We ran r2SCAN on HfIrAl (space group Pnma) and found that its average QTAIM charge of Hf is 1.72 e, its average QTAIM charge of Ir is -3.55 e and its average QTAIM charge of Al is 1.83 e.

When Y$_5$ZrBi$_6$ (space group C2/m) is calculated with r2SCAN+rVV10, the average QTAIM charge of Y is 1.68 e, the average QTAIM charge of Zr is 1.55 e and the average QTAIM charge of Bi is -1.66 e.

We ran r2SCAN on Ba$_3$Zn$_2$Al$_4$ (space group P-6m2) and found that its average QTAIM charge of Ba is 1.20 e, its average QTAIM charge of Zn is -0.82 e and its average QTAIM charge of Al is -0.49 e.

When Cs$_3$RbAg$_2$Sb$_2$ (space group Pm) is calculated with r2SCAN+rVV10, the average QTAIM charge of Cs is 0.69 e, the average QTAIM charge of Rb is 0.73 e, the average QTAIM charge of Ag is -0.33 e and the average QTAIM charge of Sb is -1.07 e.

When HfPd$_9$Sn$_2$ (space group P4/mmm) is calculated with r2SCAN, the average QTAIM charge of Hf is 1.86 e, the average QTAIM charge of Pd is -0.40 e and the average QTAIM charge of Sn is 0.85 e.

When Tl$_2$CdI$_2$Cl$_2$ (space group I4/mmm) is calculated with r2SCAN+rVV10, the average QTAIM charge of Tl is 0.70 e, the average QTAIM charge of Cd is 1.12 e, the average QTAIM charge of I is -0.57 e and the average QTAIM charge of Cl is -0.69 e.

When K$_3$ScMo$_3$O$_{12}$ (space group Pca2$_1$) is calculated with r2SCAN, the average QTAIM charge of K is 0.89 e, the average QTAIM charge of Sc is 2.18 e, the average QTAIM charge of Mo is 2.71 e and the average QTAIM charge of O is -1.08 e.

When Pb$_2$AuBr$_6$ (space group P2$_1$/c) is calculated with r2SCAN+rVV10, the average QTAIM charge of Pb is 1.23 e, the average QTAIM charge of Au is 0.46 e and the average QTAIM charge of Br is -0.49 e.

We ran r2SCAN on Y$_2$Ag$_5$Zn$_5$ (space group Pmmm) and found that its average QTAIM charge of Y is 1.72 e, its average QTAIM charge of Ag is -0.61 e and its average QTAIM charge of Zn is -0.08 e.

We ran r2SCAN on Ta$_3$Mo$_2$Cr (space group Cmmm) and found that its average QTAIM charge of Ta is 0.49 e, its average QTAIM charge of Mo is -0.65 e and its average QTAIM charge of Cr is -0.16 e.

We ran r2SCAN on CaPdPtIn (space group F-43m) and found that its average QTAIM charge of Ca is 1.35 e, its average QTAIM charge of Pd is -0.64 e, its average QTAIM charge of Pt is -1.24 e and its average QTAIM charge of In is 0.54 e.

When Tb$_4$Zn$_5$Ge$_6$ (space group Cmc2$_1$) is calculated with r2SCAN, the average QTAIM charge of Tb is 1.54 e, the average QTAIM charge of Zn is 0.04 e and the average QTAIM charge of Ge is -1.06 e.

When MgSiF$_6$·6H$_2$O (space group P2$_1$/c) is calculated with r2SCAN+rVV10, the average QTAIM charge of Mg is 1.78 e, the average QTAIM charge of H is 0.64 e, the average QTAIM charge of Si is 3.41 e, the average QTAIM charge of O is -1.29 e and the average QTAIM charge of F is -0.86 e.

We ran r2SCAN on parahopeite (Zn$_3$(PO$_4$)$_2$·4H$_2$O) and found that its average QTAIM charge of Zn is 1.41 e, its average QTAIM charge of H is 0.64 e, its average QTAIM charge of P is 3.87 e and its average QTAIM charge of O is -1.43 e.

When Ba2SrSnSe4 (space group P2/m) is calculated with r2SCAN+rVV10, the average QTAIM charge of Ba is 1.42 e, the average QTAIM charge of Sr is 1.51 e, the average QTAIM charge of Sn is 0.95 e and the average QTAIM charge of Se is -1.32 e.

When NaN2HO6 (space group C2/c) is calculated with r2SCAN, the average QTAIM charge of Na is 0.93 e, the average QTAIM charge of N is 0.91 e, the average QTAIM charge of H is 0.66 e and the average QTAIM charge of O is -0.57 e.